DFT results

1. 3R graphite (carbon), applied [1-100]–[11-20] shear of +2.25%: rVV10 (remark: without LO-TO splitting) highest Γ-point phonon frequency 1557 cm⁻¹; vs measured: unstrained C (diamond, Fd-3m): highest zone-centre phonon = 1332 cm⁻¹ (single crystal, Raman)
2. tetragonal Cd2 In1 Pt1 in P4/mmm, #123: MACE-MPA-0 (machine-learned potential) K0 87 GPa